Computed values

## Hf2N2S [Immm], -2.4% uniaxial strain along [010]
sX-LDA results
calculated smallest direct gap: 2.768 eV

## Li2PtO3 [C2/m], uniaxial [100] strain of +2.25%, laterally clamped
HLE16 results
direction-averaged optical dielectric constant: 5.280
mean long-wavelength refractive index: 2.298